First-principles data

DFT-r2SCAN run on OsV₂C (P6₃/mmc) finished: volume = 11 Å³ per atom
DFT-r2SCAN run on GdInO3 (Ibca) finished: shear modulus = 54 GPa, Young's modulus = 144 GPa
DFT-r2SCAN run on PdRhNb₆ (Pm3̄) finished: calculated band gap = 0.0 eV
DFT-r2SCAN run on Ni₃CaP₂ (C2/m) finished: shear modulus = 79 GPa, Young's modulus = 200 GPa